Computed values

DFT-r2SCAN gives a (110)-oriented InZnNiPd surface (F-43m) (d_slab = 4.3 Å) a surface energy of 1.11 J/m^2.
SevenNet-l3i5 (machine-learned potential) predicts that a (110)-oriented PdMn2Hf3 surface (P4/mmm) (d_slab = 9.0 Å) has a surface energy of 1.49 J/m^2.
HISS predicts that the (110) surface of Sr3Pd2Ge4 (C2/m) (7.8 Å film) (remark: doubtful: it includes the strain energy of another functional's geometry) has a surface energy of 0.89 J/m^2.
DFT-HSE06 gives the (110) surface of Ta2WC3 (I4/mmm) (8.8 Å film) (remark: doubtful: it includes the strain energy of another functional's geometry) a surface energy of 1.56 J/m^2.
DFT (LDA) gives a (010)-oriented IrYSi surface (Pnma) (d_slab = 4.2 Å) (remark: doubtful: it includes the strain energy of another functional's geometry) a surface energy of 1.97 J/m^2.
r²SCAN+D3(BJ)-ATM+SOC gives a (110)-oriented Ti3NbHfC5 surface (I4mm) (d_slab = 8.8 Å) (remark: doubtful: it includes the strain energy of another functional's geometry) a surface energy of 1.91 J/m^2.
DFT-HSE06 gives a (11-20)-oriented NiPtCoFe surface (R3m) (d_slab = 3.9 Å) (remark: doubtful: it includes the strain energy of another functional's geometry) a surface energy of 1.81 J/m^2.
DFT-HSE06 predicts that the (10-10) surface of Sc2HfZn6 (P6/mmm) (19.3 Å film) (remark: doubtful: it includes the strain energy of another functional's geometry) has a surface energy of 1.53 J/m^2.
TM gives a (001)-oriented barium titanium oxide surface (C2/c) (d_slab = 8.9 Å) (remark: doubtful: it includes the strain energy of another functional's geometry) a surface energy of 0.74 J/m^2.
DFT-PBEsol gives a (001)-oriented Fe4HfGe6 surface (I-42m) (d_slab = 13.0 Å) a surface energy of 2.14 J/m^2.
OFR2 gives a (110)-oriented GaRu2V2 surface (Cmcm) (d_slab = 11.9 Å) (remark: doubtful: it includes the strain energy of another functional's geometry) a surface energy of 2.89 J/m^2.
SCAN predicts that the (010) surface of GaBiO4 (Cmmm) (10.1 Å film) (remark: doubtful: it includes the strain energy of another functional's geometry) has a surface energy of 0.75 J/m^2.
r²SCAN+rVV10 gives a (10-10)-oriented Al6CoGe2 surface (P-62m) (d_slab = 5.7 Å) (remark: doubtful: it includes the strain energy of another functional's geometry) a surface energy of 0.96 J/m^2.
vdW-DF-cx gives a (111)-oriented Ir3Mn surface (Pm-3m) (d_slab = 4.4 Å) (remark: doubtful: it includes the strain energy of another functional's geometry) a surface energy of 3.24 J/m^2.
DFT-r2SCAN predicts that a (001)-oriented Ag2Pd surface (I4/mmm) (d_slab = 5.9 Å) has a surface energy of 1.03 J/m^2.
DFT-r2SCAN predicts that a (010)-oriented In3AgAu2YCa2 surface (Amm2) (d_slab = 13.5 Å) has a surface energy of 1.00 J/m^2.
DFT-r2SCAN predicts that the (11-20) surface of AlBAs2 (R3m) (9.2 Å film) has a surface energy of 0.62 J/m^2.
HSEsol predicts that a (0001)-oriented Al3Zn4 surface (P6_3/m) (d_slab = 6.9 Å) (remark: doubtful: it includes the strain energy of another functional's geometry) has a surface energy of 0.65 J/m^2.
DFT-r2SCAN gives the (001) surface of YSeO3F (P21/c) (3.5 Å film) a surface energy of 0.42 J/m^2.
DFT-PBEsol predicts that a (100)-oriented Co2La2Mg3 surface (C2/m) (d_slab = 5.0 Å) has a surface energy of 0.71 J/m^2.
BEEF-vdW predicts that a (11-20)-oriented Zn2CdMgTe4 surface (R3m) (d_slab = 11.0 Å) (remark: doubtful: it includes the strain energy of another functional's geometry) has a surface energy of 0.28 J/m^2.
DFT-HSE06 predicts that the (010) surface of Pb3S2Se (Immm) (12.0 Å film) has a surface energy of 0.11 J/m^2.
DFT-r2SCAN gives a (11-20)-oriented Sc2TeSe surface (P-6m2) (d_slab = 7.7 Å) a surface energy of 0.79 J/m^2.
DFT-PBEsol predicts that the (001) surface of Ti5WRu6 (Immm) (6.5 Å film) has a surface energy of 2.67 J/m^2.
DFT-r2SCAN predicts that the (110) surface of Ti5WCo4 (P4/mmm) (8.5 Å film) has a surface energy of 2.16 J/m^2.
MS0 predicts that a (110)-oriented HfFr4Te4 surface (I-42m) (d_slab = 10.9 Å) (remark: doubtful: it includes the strain energy of another functional's geometry) has a surface energy of 0.18 J/m^2.
CHGNet 0.3.0 (machine-learned potential) predicts that a (101)-oriented Al5Co4Mn surface (P4/mmm) (d_slab = 11.1 Å) has a surface energy of 1.76 J/m^2.
PET-OMat-S (machine-learned potential) predicts that a (111)-oriented TaCs2I6 surface (Fm-3m) (d_slab = 6.6 Å) has a surface energy of 0.03 J/m^2.
BLYP predicts that the (110) surface of K3CrH6 (Fm-3m) (5.9 Å film) (remark: doubtful: it includes the strain energy of another functional's geometry) has a surface energy of 0.30 J/m^2.
DFT-PBEsol predicts that the (110) surface of TiFeCoSn (F-43m) (6.3 Å film) (remark: doubtful) has a surface energy of 1.97 J/m^2.
DFT-r2SCAN gives the (100) surface of BaGaAlTe4 (P4/nbm) (12.6 Å film) a surface energy of 0.22 J/m^2.
HISS gives a (010)-oriented Ni2Ti2GeSi surface (Pmc2_1) (d_slab = 14.0 Å) (remark: doubtful: it includes the strain energy of another functional's geometry) a surface energy of 2.73 J/m^2.